r²SCAN+rVV10 predicts that Ga2GePo in I-42d has an energy of formation of -0.12 eV per atom.